Au8Zn2Al [C2/m] by mTASK → average DOS within approximately ±0.4 eV of the Fermi level 0.241 states/eV per atom
Pt2PdSe6 [P-31c] by rVV10 → average DOS within approximately ±0.4 eV of the Fermi level 0.372 states/eV per atom, E_rel (reference: P-31m ordering, 67% unlike pairs) 2.955 meV per atom
Li5Al2 [C2/c] by GGA-PBEsol → average DOS within approximately ±0.4 eV of the Fermi level 0.335 states/eV per atom
Gd6GeTe3Se2 [C2/m] by HSE (remark: not the ground state) → average DOS within approximately ±0.4 eV of the Fermi level 0.344 states/eV per atom, spin polarization near the Fermi level 8.70 %, maximum spin magnetic moment on a single atom 7.142 μB